Within PET-MAD-S 1.6 (machine-learned potential), the francium silver copper selenide FrAg2CuSe2 (C2/m) (remark: doubtful: it relaxed to a cell whose proportions differ from the given one's by over 8%) is found to have a lowest zone-center optical phonon frequency (negative if imaginary) of 41.28 1/cm.

Within TM, Mg4Zn3CdS8 (C2) is found to have a mh* (harmonic average over directions) of 0.562 m_e.

Within HSE06 hybrid DFT, L12 YPd3 (Pm-3m) (on the lattice of NpPd3) is found to have a mean density of states in a window of roughly ±0.4 eV centred on EF of 0.258 states/eV per atom.

Within HSE06 hybrid DFT, the titanium iridium rhodium arsenide Ti4IrRh3As4 (P-43m) is found to have an average electron effective mass of 0.61 m_e.

Within MACE-MPA-0 (machine-learned potential), intermetallic Sr4Hg5La (P4/mmm) is found to have a volume per atom of 32.2 Å3/atom.

Within DFT-LDA, V2Sn (I4/mmm) is found to have a mean density of states in a window of roughly ±0.2 eV centred on EF of 0.713 states/eV per atom and a mean Fermi speed of 3.100 10⁵ m/s.

Within r2SCAN meta-GGA, AgGaTeS (I212121) is found to have a ρ_calc of 5.450 g/cm^3, an average nearest-neighbor distance of 2.463 Å, a unit-cell parameter a of 5.864 Å, a lattice parameter b of 6.279 Å, a cell length c of 11.16 Å and a mean distance between the gallium site and the 4 closest atoms of 2.461 Å.

intermetallic TiIr2 (Pnma) was studied in PET-MAD-S 1.6 (machine-learned potential), where its B0 equals 245 GPa.